DFT results

Compound; System; Method; Remark; Result
bare m-HfO2(-111) surface; "surface Hf atom (bonded to 6 O, and to N of the adsorbate; 1.3 Å below the adsorbate-free surface's top heavy atom) beside intact adsorbed NMe3, surface concentration Γ = 0.76 nm⁻²"; HSE06 ΔSCF on r2SCAN+rVV10 geometries; "its lab check passed, but had no case like this; its calibration, in a metal, may not carry over; less sure for a transition metal in a compound"; binding energy E_b of the hafnium 4f7/2 level with respect to the vacuum level of the surface without adsorbates (calibrated to one measured line) 21.62 eV
OH-terminated amorphous InGaZnO4 (6.9 OH nm⁻²); "Hf atom (in C4H12HfN2; bonded to 2 N, and to 3 O of the surface) of the adsorbed product of the step O-H* + O-Hf(NMe2)3* → (O)2Hf(NMe2)2* + HNMe2 (earlier: Hf(NMe2)4 binds at O-H and loses NMe2 as HNMe2), surface concentration Γ = 0.86 nm⁻²"; r2SCAN ΔSCF on r2SCAN+rVV10 geometries; "its lab check passed, but had no case like this; one small patch, and a learned potential made the glass; the surface is metastable, as it has a lower form; its calibration, in a metal, may not carry over; the product may have lower forms; less sure for a transition metal in a compound"; binding energy E_b of the hafnium 4f7/2 level with respect to the vacuum level of the surface without adsorbates (calibrated to one measured line) 20.09 eV
Cl:Si0.5Ge0.5(100)-(2×1) with both atoms of every dimer singly Cl-terminated; "Hf atom (in C8H24HfN4; bonded to 4 N, and to Cl of the surface) of reacted Hf(NMe2)4 (turned into C8H24ClHfN4 (with Cl from the slab, on Si)), surface concentration Γ = 0.82 nm⁻²"; r2SCAN ΔSCF on r2SCAN+rVV10 geometries; "its lab check passed, but had no case like this; one random arrangement of the alloy; its calibration, in a metal, may not carry over; other products may be lower; less sure for a transition metal in a compound"; binding energy E_b of the hafnium 4f7/2 level with respect to the vacuum level of the surface without adsorbates (calibrated to one measured line) 20.70 eV
bare Mo(110); Hf atom (bonded to 4 O, and to Mo of the surface) of intact adsorbed Hf(OiPr)4, coverage 0.65 per nm²; RPBE ΔSCF on r2SCAN+rVV10 geometries; "its lab check passed, but had no case like this; its calibration, in a metal, may not carry over; less sure for a transition metal in a compound"; Hf 4f7/2 core-level binding energy (CLBE, Fermi-level reference, aligned to one measured peak) 15.21 eV